DFT results

a free-standing (-111) film of 5 cation layers cut from monoclinic (P21/c) HfO2, 2×1 cell, bare by r²SCAN+rVV10 (remark: not checked against measurements; the k-mesh can miss a band edge) -> ionisation potential averaged over the two faces 6.85 eV, E_vac − E_CBM averaged over both faces 2.62 eV, calculated band-gap energy (counting any surface states) 4.22 eV